Computed values

According to r2SCAN, an O atom (bonded to 1 In and 2 Zn at 1.88 to 2.00 Å) in InGaZnO$_{4}$ with an amorphous structure (quenched structure 7, no defects) (remark: such values missed their lab check; a learned potential made the glass) has a nuclear quadrupole coupling constant C_Q of ¹⁷O of 4.96 MHz and an EFG asymmetry parameter η of 0.11.